DFT results

## Sc₇P₃ (space group P6₃mc), Nb_Sc defect (site 1 of 3), on 1 of 28 sublattice sites
vdW-DF2 results
density of states within about 0.4 eV of the Fermi level: 0.982 states/eV per atom

## Pd5Ag (space group P4/mmm)
DFT-HSE06 results
remark: doubtful: it includes the strain energy of another functional's geometry
formation energy: -0.04 eV per atom

## K₂TaSnO₆ (space group Fm3̄m)
r²SCAN+D3(BJ)+SOC results
density of states within about 0.4 eV of the Fermi level: 0.500 states/eV per atom

## TaV₃O₁₀ (space group P4̄m2), N_O defect (next to 1 V), N doping level: 10%
r²SCAN+D3(BJ) results
remark: doubtful
lattice constant c: 4.101 Å
mean distance from the doped site to its nearest neighbour: 1.690 Å

## Hf₂Zr₃C₂N₃ (space group I4/mmm), (001) slab, thickness t = 11.4 Å
DFT-HSE06 results
work function: 1.83 eV

## RuPt (space group P6̄m2), (112̄0) slab, thickness t = 6.9 Å
WC results
work function: 5.11 eV

## PdIn₂ (space group Fm3̄m), (111) slab, thickness t = 11.0 Å
r²SCAN+D3(BJ) results
remark: doubtful
density of states within about 0.2 eV of the Fermi level: 0.583 states/eV per atom

## Hf2V2S4TeSe3, sheet
DFT-PBEsol results
remark: doubtful
work function: 5.26 eV

## RuAl8 (space group I4/mmm), (110) surface, 11.9 Å film
r²SCAN+SOC results
work function: 4.63 eV

## NbPtGe (space group Pnma), (001) slab, thickness t = 3.7 Å
DFT-HSE06 results
remark: doubtful: it includes the strain energy of another functional's geometry
surface energy: 1.78 J/m²

## theta-Al2O3 (space group C2/m), H substituting for O (site 2 of 3), 1 in 36
DFT-PBEsol results
substitution energy: 8.00 eV

## W₃Cr₂N₅ (space group P6̄m2)
DFT (LDA) results
density of states within about 0.4 eV of the Fermi level: 0.666 states/eV per atom